First-principles data

TiNb$_7$N$_8$ (titanium niobium nitride) (space group Pmm2, no. 25), neutral N vacancy (V$_{\mathrm{N}}$) (site 1 of 4), 32 atoms per supercell, pure elements as reference; r2SCAN; formation energy 3.23 eV
Bi$_3$Se$_4$ (bismuth selenide) (space group R$\bar{3}$m, no. 166), 2D slab, 1 layer thick; LDA; density of states within about 0.2 eV of the Fermi level 0.343 states/eV per atom
B1 CdS, (001) surface, film thickness 8.1 Å; PBEsol; computed band gap 0.00 eV; vs expt.: bulk CdS (hexagonal, P63mc): band gap 2.42 eV
Mg$_4$CdSeTe$_4$ (space group R$\bar{3}$m, no. 166); r2SCAN; density of states within about 0.4 eV of the Fermi level 0.044 states/eV per atom